DFT results

Crystal	Symmetry	Case	Method	Remark	Isotropic ⁶⁹Ga hyperfine coupling a [MHz]	Axial ⁶⁹Ga hyperfine coupling b (A∥ = a + 2b) [MHz]
wurtzite GaN	P63mc	Al on Ga's site next to Li on Ga's site, charge -1, spin 1/2, about C1 symmetry, nucleus: Ga with 4 N at 1.93 to 1.97 Å, 1.94 Å from the atom with the most spin	DD-PBE0 on HSE06 geometries	the isotropic part lacks core polarization	-88.9	-0.57